DFT results

At the PBEsol level, Ba4As3 in I-43d shows an a-axis lattice constant of 9.830 Å.
According to PBEsol, HfZr3C2N2 in Cm (remark: doubtful: it includes the strain energy of another functional's geometry) has a formation energy of -1.50 eV/atom.
In experiments on GaN (P63mc), the ionisation energy is 7.5 eV (p-type; sum of electron affinity and band gap). At the PBE level, a (110)-oriented surface of zinc blende GaN (8.0 Å slab) shows an ionisation energy of 5.72 eV.
At the PBEsol level, a neutral Cd vacancy in CdHg3Te4 in P-43m (32-atom cell) shows a calculated ε(lowest unoccupied) − ε(highest occupied) of 0.000 eV.
At the PBE0@PBE level, a (010)-oriented surface of MgBe3O4 in Cm (5.7 Å slab) shows a calculated bandgap energy of 6.48 eV.
At the r2SCAN level, carbon at the nitrogen position (next to 3 Si) in Ge3Si3N8 in R3 (1 of 16 replaced) shows a net spin magnetic moment per cell of 0.999 μB and a highest spin moment of any atom of 0.384 μB.
At the PBEsol level, a (110)-oriented surface of CoPd2Ni in Pmmm (6.4 Å slab) shows a mean NN distance of 2.546 Å, a slab thickness between the outermost nuclei of 4.298 Å and a smallest interatomic separation of 2.530 Å.
According to revTPSS, a slab cut parallel to the (11-20) plane of YAlO3 (thickness ≈ 11 Å, indices referred to the ordered cell, Se substituted for the outermost O) has a calculated bandgap energy of 2.79 eV.
When bulk GaP (sphalerite, F-43m) is measured, the smallest direct gap is 2.9 eV. At the r2SCAN level, a (110)-oriented surface of 3C-GaP (9.7 Å slab) shows a calculated direct band gap of 1.946 eV.
According to MACE-MPA-0 (machine-learned potential), Lu2Si4TaNbO16 in P-4m2 has a G_VRH of 93.90 GPa, a VRH Young's modulus of 244.1 GPa, a maximum phonon frequency at Γ (simulation cell) of 1037 1/cm, a mixing energy relative to LuSi2NbO8 and LuSi2TaO8 in the I-4m2 structure of 0.052 meV per atom, a Poisson's ratio (Voigt–Reuss–Hill average) of 0.300 and a longitudinal sound speed in the polycrystalline material of 7.295 km s⁻¹.
At the r2SCAN level, VW3 in Cmmm shows a calculated bandgap energy of 0.00 eV.
At the MACE-MPA-0 (machine-learned potential) level, a neutral copper-on-silicon antisite defect (next to 3 Cu and 6 Sc) in ScCuSi in P31m (pure-element reservoirs, 27-atom supercell) shows a defect formation enthalpy ΔHf of 1.70 eV.